Q: What does DFT-LDA give for Re replacing Bi (6-fold site) in dibismuth tetroxide (BiO₂) (P1̄, No. 2) (1-in-12 replacement) (remark: doubtful: it includes the strain energy of another functional's geometry)?
A: The substitutional energy is -3.2 eV.

Q: What does r2SCAN meta-GGA give for Sb substituting for Pb (site 1 of 6) in Pb6SSe2Te3 (P3m1) (1 in 18)?
A: The substitutional energy is 1.7 eV.

Task: estimate the PET-OMat-S (machine-learned potential) result for I replacing Se (site 1 of 2) in BeCdSe₂ (Pna2₁, No. 33) (1-in-16 replacement).
Answer: substitutional energy 1.4 eV

Q: What does HSE06 hybrid DFT give for Al replacing Ta in tantalum tetratelluride (TaTe₄) (C2/c, No. 15) (1-in-6 replacement) (remark: doubtful: it includes the strain energy of another functional's geometry)?
A: The substitutional energy is 1.4 eV.